Relaxed structures from a DFT study of interstitial O near the interface of amorphous ZrO2 on amorphous Al2O3

They can include metastable forms and reference structures, such as a clean host or a free molecule. Learned potentials proposed many of the starting structures, and made any amorphous part.

A periodic cell (Al52O159Zr40, charge -2), relaxed in r2SCAN:
251
Lattice="11 0 0 0 11 0 0 0 23.5601" pbc="T T T"
O 0.777 4.52 0.048
Zr 1.243 9.49 0.226
Zr 0.076 6.479 0.277
Zr 4.685 2.188 0.418
O 6.925 7.251 0.415
O 2.429 0.168 0.496
O 9.667 3.055 0.516
O 4.013 5.373 0.477
Zr 8.206 1.79 0.807
O 8.834 10.841 0.919
Zr 7.942 8.89 1.036
O 9.719 7.894 1.142
Zr 4.504 9.994 1.11
O 1.313 7.741 1.425
O 7.474 5.013 1.521
O 4.368 7.737 1.498
O 0.926 1.923 1.662
O 6.333 9.888 1.845
O 4.387 0.991 2.019
O 5.09 3.59 1.999
Zr 5.431 5.724 1.983
O 10.323 5.578 2.131
O 0.582 10.055 2.158
Zr 0.259 3.776 2.487
O 2.138 4.386 2.531
O 7.058 1.5 2.562
Zr 2.103 0.596 2.727
O 3.207 9.786 2.701
Zr 10.685 8.345 2.896
O 8.534 9.123 3.092
Zr 8.452 5.336 3.265
O 6.781 6.741 3.323
Zr 3.048 7.821 3.354
O 9.379 3.512 3.486
O 4.023 6.071 3.482
Zr 5.301 2.355 3.575
Zr 7.411 10.759 3.666
O 1.191 7.18 3.848
O 3.287 1.739 4.052
O 9.155 0.752 4.2
O 6.989 3.951 4.158
O 9.472 7.024 4.253
O 1.116 0.679 4.494
O 0.68 3.952 4.538
Zr 2.66 4.57 4.456
O 6.043 9.471 4.484
O 4.566 3.835 4.699
Zr 7.56 7.913 4.865
O 10.952 9.098 4.864
Zr 8.426 2.548 5.01
O 6.608 1.386 5.114
O 3.453 8.323 5.234
Zr 10.468 10.896 5.529
O 8.45 9.73 5.626
O 7.593 6.029 5.722
Zr 0.198 7.135 5.694
O 1.813 5.868 5.933
Zr 2.578 1.287 5.971
Zr 5.947 4.731 5.97
O 4.375 0.348 6.154
O 10.156 2.123 6.24
O 2.42 3.262 6.191
Zr 4.871 9.348 6.236
O 10.234 5.516 6.433
O 4.366 5.905 6.566
O 7.782 3.565 6.651
O 6.573 8.286 6.676
Zr 0.636 4.024 6.883
O 1.422 10.878 6.857
O 5.062 3.182 7.147
O 1.077 8.017 7.315
Zr 5.963 1.367 7.417
O 10.029 10.416 7.529
O 7.956 0.846 7.61
Zr 8.503 5.372 7.619
Zr 2.922 6.806 7.555
Zr 7.947 9.591 7.645
O 8.956 7.612 7.923
O 6.479 5.257 8.044
O 3.751 8.719 7.986
O 5.911 10.342 7.981
O 1.022 2.341 8.128
Zr 9.792 1.686 8.289
O 9.924 3.873 8.395
O 1.55 5.387 8.368
Zr 0.786 9.755 8.418
O 3.793 0.954 8.705
Zr 5.088 4.16 8.967
O 6.138 2.327 9.263
O 4.075 6.009 9.398
Zr 4.267 10.055 9.531
O 10.964 0.561 9.61
Zr 2.158 1.753 9.725
O 3.175 3.582 9.652
O 8.567 5.651 9.661
O 8.454 9.564 9.666
O 2.172 10.367 9.86
Zr 9.386 7.547 9.985
O 0.07 8.674 10.044
O 9.027 2.201 10.098
O 5.781 8.512 10.166
Zr 2.104 5.333 10.308
O 2.276 7.403 10.253
Zr 9.609 4.124 10.611
O 0.793 3.786 10.676
O 5.713 10.984 10.713
O 5.584 4.063 11.049
Zr 4.449 7.244 11.043
O 10.603 6.114 11.129
Zr 5.61 1.923 11.183
Zr 7.204 9.693 11.226
O 3.681 1.623 11.425
Zr 10.128 0.849 11.48
O 3.662 9.086 11.468
Zr 1.544 8.946 11.557
O 1.256 1.464 11.745
O 8.362 7.926 11.653
O 8.11 0.461 11.97
O 8.228 4.478 12.166
O 3.203 5.918 12.171
O 6.13 6.578 12.223
O 10.154 2.742 12.291
Al 6.504 4.851 12.278
O 10.905 10.092 12.32
Al 0.856 3.21 12.374
Al 2.707 1.244 12.886
Al 10.76 6.302 12.892
O 6.421 2.184 13.02
Al 7.485 7.394 13.144
O 1.123 7.47 13.052
O 6.896 9.152 13.215
O 0.616 4.791 13.28
O 2.088 10.485 13.388
O 2.204 2.922 13.54
Al 8.075 1.393 13.56
O 9.073 6.37 13.712
O 4.211 0.663 13.831
Al 2.722 6.592 13.783
O 9.773 0.743 13.88
Al 8.393 4.591 14.127
O 6.607 4.663 14.053
Al 0.29 10.675 14.059
O 3.525 8.198 14.154
Al 3.542 10.023 14.42
Al 5.575 1.547 14.451
O 8.639 2.863 14.488
O 4.358 5.876 14.656
O 6.996 0.505 14.764
Al 1.505 4.087 14.851
O 6.744 7.33 14.922
Al 6.832 9.735 14.879
O 0.84 1.204 15.057
Al 10.213 2.134 15.09
Al 4.882 7.546 15.177
Al 5.388 4.641 15.307
O 1.934 5.832 15.27
O 10.815 9.658 15.437
O 10.832 3.822 15.548
O 5.155 9.513 15.457
O 5.192 2.852 15.581
O 8.225 9.184 15.825
O 8.424 5.231 15.967
Al 8.213 7.297 16.049
O 3.01 10.766 15.958
Al 2.157 1.322 16.223
O 2.371 3.178 16.175
O 9.985 7.09 16.399
O 9.643 1.223 16.498
Al 10.236 5.184 16.637
Al 9.329 10.423 16.555
Al 0.046 8.469 16.73
O 4.312 7.375 16.847
Al 2.224 6.249 17.005
O 5.844 4.913 17.056
Al 4.326 10.275 17.157
Al 5.483 2.404 17.332
O 5.245 0.733 17.384
O 1.616 7.924 17.375
O 7.23 2.849 17.549
Al 7.626 4.668 17.502
O 0.681 5.534 17.606
O 7.378 7.155 17.648
Al 8.515 1.668 17.738
O 7.998 10.994 17.771
O 2.418 1.521 17.936
O 10.332 9.707 17.867
Al 2.506 3.365 17.971
Al 5.632 7.613 17.966
O 9.539 4.343 18.094
O 3.155 5.175 18.07
O 5.549 9.339 18.187
O 2.979 10.051 18.415
O 4.361 3.149 18.54
Al 4.858 4.967 18.612
Al 2.114 8.653 18.916
Al 6.908 10.218 18.869
O 1.138 3.558 19.156
O 7.612 5.135 19.245
O 9.2 2.006 19.294
Al 0.121 5.076 19.295
O 5.307 6.575 19.316
Al 2.658 0.501 19.449
Al 8.069 6.956 19.406
Al 10.647 10.36 19.517
O 7.748 8.846 19.622
Al 8.793 3.802 19.743
O 9.8 6.805 19.667
O 0.843 0.606 19.77
O 0.661 8.958 19.893
O 6.69 0.411 20.22
O 3.027 7.904 20.205
O 1.11 6.2 20.338
Al 0.954 2.296 20.39
O 5.281 4.416 20.39
O 2.724 2.008 20.456
Al 3.933 3.225 20.633
Al 8.282 1.232 20.668
O 10.201 4.199 20.749
Al 0.003 7.541 20.707
O 9.436 10.758 20.7
O 3.735 10.644 20.767
O 7.714 2.969 20.865
Al 5.806 6.036 21.064
Al 2.705 6.306 21.099
O 7.314 6.973 21.098
Al 7.296 8.702 21.328
Al 4.014 8.891 21.333
Al 5.295 0.271 21.424
O 2.98 4.539 21.427
O 5.038 2.207 21.616
O 5.704 9.371 21.564
Al 6.393 3.407 21.831
O 4.449 6.945 21.863
O 0.469 2.413 22.096
O 8.417 1.137 22.424
O 6.494 5.039 22.443
O 0.126 8.063 22.41
Al 10.375 3.854 22.595
O 8.376 9.232 22.57
Al 9.416 10.696 22.589
O 2.132 6.438 22.842
O 9.426 5.515 22.948
O 3.275 8.896 23.049
O 0.142 10.96 22.987
O 5.17 0.287 23.22
Al 2.561 4.558 23.227
Al 1.299 1.546 23.473
O 6.605 2.706 23.501
O 2.823 2.773 23.461
Al 7.74 5.76 23.452
Al 3.68 7.091 23.519

A periodic cell (Al52O159Zr40), relaxed in r2SCAN:
251
Lattice="11 0 0 0 11 0 0 0 23.5601" pbc="T T T"
O 0.71 4.504 0.13
Al 3.289 7.125 0.088
Zr 0.021 6.555 0.152
Zr 4.628 2.233 0.416
Zr 1.114 9.46 0.376
O 9.616 3.086 0.519
O 7.071 7.242 0.512
O 2.316 0.142 0.571
O 3.733 5.4 0.553
Zr 8.136 1.775 0.816
O 10.089 8.284 1.033
Zr 8.03 8.912 1.057
Zr 4.485 9.964 1.057
O 1.654 7.543 1.283
O 4.375 7.758 1.431
O 8.608 10.918 1.399
O 7.441 4.976 1.581
O 0.865 1.935 1.666
O 6.314 9.812 1.772
Zr 5.356 5.773 1.889
O 4.328 1.059 2.004
O 5.019 3.645 1.984
O 10.231 5.861 2.1
Zr 0.048 3.814 2.156
O 0.763 9.806 2.382
O 6.959 1.583 2.572
O 3.335 9.857 2.728
Zr 2.104 0.595 2.76
Zr 10.633 8.058 3.041
O 1.668 4.322 3.065
O 8.506 8.918 3.109
Zr 2.951 7.917 3.27
Zr 8.319 5.328 3.375
O 3.908 6.131 3.381
O 6.645 6.673 3.389
Zr 7.448 10.764 3.481
Zr 5.216 2.361 3.574
O 9.551 3.607 3.575
O 1.22 7.073 3.945
O 9.124 0.739 4.133
O 3.284 1.651 4.13
O 7.008 3.91 4.193
O 9.401 6.938 4.381
O 6.054 9.522 4.444
O 1.024 0.68 4.477
O 4.518 3.941 4.624
Zr 2.742 4.944 4.631
Zr 7.478 7.932 4.872
Zr 8.402 2.498 5.013
O 10.877 8.958 4.957
O 6.549 1.405 5.13
O 3.431 8.362 5.176
O 1.424 3.288 5.495
Zr 10.409 10.831 5.501
O 8.439 9.737 5.605
O 7.552 5.992 5.718
Zr 2.382 1.32 5.996
Zr 5.896 4.748 5.97
Zr 10.956 7.124 6.021
O 1.638 5.884 6.147
Zr 4.807 9.423 6.142
O 4.219 0.391 6.215
O 10.004 1.918 6.26
O 2.639 3.499 6.343
O 10.218 5.179 6.318
O 4.216 5.915 6.426
O 7.73 3.487 6.687
O 6.545 8.316 6.671
O 1.376 10.794 6.789
O 4.971 3.257 7.165
Zr 0.709 4.147 7.322
Zr 5.834 1.418 7.415
O 1.127 8.066 7.422
O 9.97 10.433 7.549
Zr 8.503 5.28 7.563
Zr 2.915 6.893 7.641
Zr 7.853 9.716 7.58
O 7.849 0.824 7.699
O 9.38 7.34 7.661
O 5.848 10.373 7.919
O 1.19 2.224 8
O 6.442 5.31 7.991
O 3.781 8.736 7.969
Zr 9.688 1.609 8.282
O 9.971 3.799 8.458
Zr 0.755 9.819 8.463
O 1.496 5.55 8.571
O 3.891 1.01 8.767
Zr 5.11 4.214 9.015
O 6.159 2.397 9.24
O 4.086 6.058 9.423
O 8.412 9.315 9.507
Zr 4.304 10.074 9.519
O 10.943 0.587 9.604
O 3.176 3.637 9.639
O 8.575 5.615 9.604
Zr 2.222 1.772 9.764
O 2.197 10.421 9.828
Zr 9.47 7.461 9.922
O 8.989 2.183 10.127
O 0.094 8.672 10.063
O 5.79 8.514 10.154
O 2.328 7.43 10.355
Zr 2.148 5.349 10.488
O 0.837 3.732 10.646
Zr 9.597 4.085 10.65
O 5.819 10.981 10.647
O 5.572 4.058 11.074
O 10.642 6.07 11.115
Zr 4.476 7.307 11.086
Zr 5.663 1.905 11.154
Zr 7.273 9.635 11.184
O 3.725 1.627 11.419
Zr 10.159 0.857 11.504
O 3.703 9.168 11.467
O 8.452 7.88 11.609
Zr 1.578 8.976 11.597
O 1.3 1.448 11.743
O 8.167 0.39 11.95
O 8.22 4.459 12.153
O 3.267 5.899 12.208
O 6.171 6.583 12.213
O 10.189 2.754 12.298
Al 6.499 4.849 12.293
O 10.935 10.105 12.32
Al 0.898 3.186 12.369
Al 2.755 1.232 12.889
Al 10.791 6.292 12.885
O 6.463 2.15 12.993
O 1.151 7.467 13.04
Al 7.555 7.369 13.122
O 0.708 4.796 13.22
O 6.957 9.124 13.167
O 2.114 10.482 13.395
O 2.236 2.898 13.542
Al 8.095 1.359 13.552
O 9.113 6.324 13.688
O 4.256 0.645 13.806
Al 2.758 6.588 13.807
O 9.802 0.75 13.867
Al 8.4 4.571 14.143
O 6.615 4.65 14.058
O 3.566 8.194 14.128
Al 0.317 10.682 14.069
Al 5.609 1.536 14.442
Al 3.583 10.02 14.419
O 8.641 2.841 14.478
O 7.02 0.473 14.745
O 4.385 5.879 14.672
Al 1.532 4.083 14.842
Al 6.855 9.698 14.845
O 6.78 7.338 14.907
O 0.848 1.202 15.079
Al 10.22 2.132 15.096
Al 4.913 7.546 15.187
Al 5.399 4.63 15.318
O 1.956 5.826 15.256
O 5.181 9.501 15.442
O 10.818 9.643 15.402
O 10.834 3.836 15.491
O 5.204 2.838 15.575
O 8.23 9.181 15.83
O 3.053 10.788 15.942
O 8.423 5.219 15.97
Al 8.204 7.309 16.086
Al 2.181 1.327 16.226
O 2.385 3.184 16.172
O 9.981 7.081 16.385
O 9.631 1.223 16.504
Al 9.321 10.421 16.544
Al 10.238 5.186 16.61
Al 0.057 8.454 16.687
O 4.322 7.373 16.855
Al 2.252 6.242 16.995
O 5.847 4.894 17.071
Al 4.346 10.298 17.162
Al 5.489 2.418 17.337
O 1.627 7.915 17.337
O 5.272 0.747 17.407
O 7.235 2.848 17.54
Al 7.637 4.657 17.506
O 0.707 5.498 17.546
O 7.355 7.157 17.674
Al 8.5 1.655 17.751
O 10.342 9.691 17.818
O 8.017 10.974 17.812
O 2.459 1.534 17.937
Al 2.515 3.377 17.966
Al 5.614 7.628 18.003
O 9.564 4.361 18.103
O 3.181 5.172 18.076
O 5.548 9.355 18.197
O 2.98 10.064 18.388
O 4.386 3.157 18.595
Al 4.89 4.979 18.641
Al 2.139 8.649 18.872
Al 6.905 10.217 18.906
O 1.142 3.536 19.14
Al 0.128 5.044 19.223
O 9.119 2.048 19.325
O 7.599 5.109 19.251
Al 2.667 0.494 19.446
O 5.305 6.585 19.365
Al 10.681 10.366 19.422
Al 8.004 6.94 19.454
O 0.84 0.621 19.746
O 9.738 6.83 19.651
O 7.666 8.822 19.703
Al 8.793 3.827 19.773
O 0.679 8.975 19.832
O 1.119 6.224 20.173
O 3.043 7.909 20.164
O 6.681 0.411 20.273
Al 0.972 2.296 20.39
O 2.726 1.988 20.474
O 5.324 4.426 20.45
Al 3.954 3.203 20.579
Al 0.005 7.542 20.593
O 9.433 10.772 20.572
Al 8.244 1.267 20.714
O 10.231 4.231 20.74
O 3.728 10.621 20.763
O 7.807 3.03 21.047
Al 2.686 6.302 21.008
Al 5.702 6.072 21.179
O 7.261 6.935 21.184
O 2.965 4.518 21.347
Al 5.256 0.27 21.446
Al 7.234 8.674 21.409
Al 3.949 8.865 21.388
O 5.042 2.211 21.598
O 5.65 9.35 21.695
Al 6.356 3.45 21.847
O 4.312 6.944 21.943
O 0.423 2.401 22.097
O 0.052 8.064 22.294
Al 9.507 10.616 22.325
O 8.446 1.002 22.485
Al 10.32 3.843 22.551
O 6.351 5.058 22.6
O 8.384 9.279 22.593
O 1.942 6.35 22.664
O 9.391 5.497 22.941
Al 2.477 4.54 23.116
O 3.103 8.914 23.05
O 0.047 10.952 23.071
O 5.091 0.332 23.23
O 2.746 2.767 23.436
Al 1.253 1.522 23.487
O 6.573 2.684 23.5
Al 7.72 5.705 23.508

A periodic cell (Al52O159Zr40), relaxed in r2SCAN:
251
Lattice="11 0 0 0 11 0 0 0 23.5601" pbc="T T T"
Al 3.292 7.114 0.033
O 0.72 4.492 0.096
Zr 0.043 6.545 0.107
Zr 1.15 9.451 0.345
Zr 4.609 2.234 0.406
O 7.16 7.309 0.398
O 2.349 0.144 0.539
O 9.629 3.089 0.45
O 3.719 5.387 0.514
Zr 8.139 1.849 0.825
Zr 4.52 9.959 0.982
O 10.135 8.245 1.069
Zr 8.113 8.889 1.095
O 1.696 7.546 1.183
O 4.423 7.731 1.354
O 8.589 10.98 1.445
O 7.456 4.999 1.464
O 0.848 1.892 1.634
Zr 5.36 5.716 1.824
O 6.335 9.779 1.751
O 4.418 1.059 1.99
O 4.994 3.648 1.961
Zr 0.026 3.767 2.111
O 10.281 5.83 2.059
O 0.807 9.779 2.347
O 3.382 9.858 2.638
Zr 2.071 0.539 2.748
O 7.094 1.733 2.725
Zr 10.822 7.904 3.048
O 1.609 4.237 3.083
O 6.742 6.75 3.248
Zr 3.14 7.893 3.184
O 8.548 9.002 3.169
Zr 8.32 5.367 3.251
O 9.38 3.555 3.363
O 4.073 6.09 3.375
Zr 7.447 10.799 3.356
Zr 5.099 2.394 3.607
O 1.492 6.906 3.696
O 3.256 1.542 4.123
O 6.891 4.046 4.152
O 9.441 6.884 4.306
O 0.948 0.664 4.446
O 8.919 0.604 4.577
Zr 2.579 5.087 4.607
O 6.231 9.693 4.562
O 4.338 3.909 4.68
Zr 7.457 7.93 4.841
Zr 8.179 2.574 4.9
O 0.16 8.842 4.869
O 3.571 8.415 5.066
O 6.292 1.599 5.207
Zr 10.508 10.641 5.541
O 1.845 3.45 5.664
O 10.162 2.896 5.756
O 7.434 6.046 5.75
O 8.889 9.047 5.893
Zr 2.278 1.417 5.997
Zr 5.729 4.782 5.96
O 1.396 6.002 6.115
Zr 4.767 9.47 6.223
Zr 10.526 7.33 6.264
O 4.099 0.434 6.367
O 4.005 5.911 6.403
O 10.571 1.722 6.504
O 10.031 5.382 6.489
O 7.588 3.484 6.654
O 6.481 8.355 6.661
O 1.341 10.769 6.79
Zr 0.61 4.13 7.107
O 4.801 3.285 7.2
Zr 5.753 1.45 7.402
O 7.815 0.765 7.493
O 0.925 8.094 7.545
Zr 8.335 5.219 7.629
Zr 2.72 6.893 7.649
Zr 7.857 9.595 7.647
O 9.947 10.454 7.62
O 1.698 2.373 7.941
O 9.13 7.404 7.895
O 3.68 8.758 7.949
O 6.299 5.359 7.974
O 5.84 10.383 7.981
Zr 9.476 1.557 8.359
O 9.902 3.644 8.419
O 1.472 5.414 8.524
Zr 0.764 9.907 8.542
O 4.05 1.058 8.985
Zr 5.016 4.225 9.026
O 6.221 2.462 9.187
O 4.016 6.081 9.39
O 10.991 0.748 9.562
O 8.552 5.543 9.648
O 8.389 9.4 9.582
Zr 4.323 10.064 9.551
Zr 2.265 1.82 9.801
O 3.183 3.693 9.864
O 2.217 10.469 9.872
Zr 9.447 7.458 10.004
O 5.786 8.507 10.145
O 0.023 8.759 10.12
O 8.885 2.115 10.198
O 2.223 7.437 10.277
Zr 2.047 5.374 10.484
Zr 9.584 4.026 10.644
O 0.768 3.718 10.656
O 5.795 10.96 10.769
Zr 4.476 7.255 11.048
Zr 5.612 1.922 11.079
O 5.599 4.083 11.05
O 10.648 6.077 11.117
Zr 7.246 9.64 11.255
Zr 10.187 0.823 11.525
O 3.71 1.667 11.504
O 3.682 9.093 11.465
Zr 1.567 8.949 11.621
O 8.418 7.866 11.655
O 1.282 1.443 11.787
O 8.213 0.324 12
O 8.25 4.456 12.174
O 3.232 5.947 12.192
O 6.16 6.573 12.214
O 10.162 2.716 12.306
Al 6.525 4.842 12.279
Al 0.871 3.175 12.384
O 10.944 10.096 12.357
Al 2.737 1.236 12.935
O 6.462 2.124 12.925
Al 10.77 6.285 12.901
O 1.13 7.462 13.053
O 0.674 4.788 13.22
Al 7.519 7.354 13.167
O 6.919 9.103 13.221
O 2.115 10.472 13.414
Al 8.104 1.36 13.54
O 2.21 2.908 13.564
O 9.102 6.325 13.708
Al 2.764 6.596 13.813
O 4.237 0.648 13.851
O 9.812 0.747 13.891
O 6.618 4.642 14.044
Al 8.403 4.561 14.147
Al 0.325 10.68 14.097
O 3.551 8.2 14.166
Al 5.609 1.559 14.397
Al 3.575 10.019 14.444
O 8.634 2.832 14.488
O 7.014 0.498 14.741
O 4.381 5.883 14.668
Al 1.526 4.079 14.85
O 6.768 7.295 14.936
Al 6.846 9.735 14.873
O 0.852 1.194 15.101
Al 10.216 2.122 15.112
Al 4.91 7.548 15.202
Al 5.407 4.64 15.306
O 1.954 5.821 15.25
O 10.811 9.636 15.419
O 10.83 3.827 15.494
O 5.184 9.499 15.474
O 5.212 2.849 15.551
O 8.221 9.18 15.831
O 8.424 5.209 15.972
O 3.039 10.768 15.965
Al 8.2 7.307 16.095
Al 2.192 1.32 16.235
O 2.391 3.181 16.175
O 9.976 7.074 16.39
O 9.627 1.211 16.519
Al 10.235 5.181 16.605
Al 9.324 10.409 16.552
Al 0.053 8.443 16.696
O 4.326 7.371 16.871
Al 2.254 6.237 16.989
O 5.856 4.898 17.061
Al 4.359 10.292 17.167
Al 5.488 2.416 17.31
O 1.627 7.907 17.329
O 5.266 0.75 17.393
O 7.232 2.84 17.532
Al 7.642 4.641 17.5
O 0.711 5.487 17.529
O 7.364 7.179 17.689
Al 8.485 1.638 17.757
O 10.335 9.674 17.83
O 8.017 10.953 17.826
O 2.474 1.532 17.94
Al 2.527 3.374 17.96
Al 5.622 7.637 18.011
O 9.57 4.353 18.096
O 3.188 5.176 18.077
O 5.561 9.36 18.226
O 2.991 10.056 18.387
O 4.391 3.158 18.577
Al 4.901 4.98 18.625
Al 2.144 8.644 18.858
Al 6.932 10.193 18.944
O 1.155 3.529 19.127
Al 0.138 5.033 19.203
O 7.607 5.108 19.24
O 9.104 2.052 19.325
Al 2.685 0.484 19.437
O 5.325 6.582 19.365
Al 10.688 10.362 19.425
Al 8.012 6.939 19.46
O 9.744 6.83 19.64
O 0.855 0.611 19.733
Al 8.799 3.829 19.764
O 7.676 8.805 19.76
O 0.695 8.974 19.829
O 1.129 6.227 20.133
O 3.065 7.9 20.133
O 6.702 0.415 20.28
Al 0.992 2.284 20.369
O 5.343 4.416 20.426
O 2.743 1.974 20.467
Al 3.973 3.19 20.548
Al 0.015 7.537 20.575
O 9.444 10.788 20.573
Al 8.253 1.282 20.73
O 10.248 4.234 20.708
O 3.762 10.613 20.742
Al 2.698 6.29 20.959
O 7.83 3.052 21.069
Al 5.703 6.061 21.157
O 7.288 6.899 21.211
O 2.98 4.506 21.304
Al 5.278 0.272 21.432
Al 3.976 8.857 21.355
Al 7.259 8.643 21.479
O 5.057 2.21 21.579
O 5.67 9.338 21.713
Al 6.356 3.451 21.842
O 4.319 6.936 21.913
O 0.429 2.391 22.064
O 0.051 8.066 22.274
Al 9.521 10.643 22.324
O 8.454 1.02 22.503
Al 10.338 3.844 22.503
O 6.313 5.058 22.596
O 1.946 6.332 22.604
O 8.42 9.307 22.627
O 9.414 5.5 22.883
O 3.124 8.914 23.004
Al 2.474 4.527 23.068
O 0.063 10.954 23.065
O 5.126 0.35 23.207
O 2.735 2.759 23.409
Al 7.733 5.753 23.391
Al 1.257 1.506 23.458
O 6.562 2.691 23.508
